We ran r²SCAN on the (001) surface of tetragonal CsO2 [I4/mmm] (17.9 Å film) and found that its average nearest-neighbor distance ⟨d<sub>NN</sub>⟩ is 1.873 angstrom, its film thickness t from the outermost nuclear positions is 15.75 angstrom and its minimum atomic pair distance r<sub>min</sub> is 1.342 angstrom.
When ZnAg<sub>3</sub>Y<sub>4</sub> (110) [#123] (7.5 Å film) is calculated with r²SCAN, the average nearest-neighbor distance ⟨d<sub>NN</sub>⟩ is 3.046 angstrom, the film thickness t from the outermost nuclear positions is 5.111 angstrom and the minimum atomic pair distance r<sub>min</sub> is 2.977 angstrom.